crystal & case & method & remark & average polar displacement of Zr along a [Å] & average b-axis polar displacement of zirconium atoms [Å] & mean Zr polar displacement along the c axis [Å] & ionic dipole moment per unit volume from formal charges [μC/cm2] \\
\hline
perovskite BaZrO$_3$ with 1 N_O and 1 F_O substitutions in 8 formula units & lowest arrangement found, stress-free, space group Pmm2, pseudocubic axes a ≤ b ≤ c & GGA-PBEsol & not checked against measurements; its symmetry isn't settled; includes local shifts around the defects & 0.006 & 0.000 & 0.000 & 0.8 \\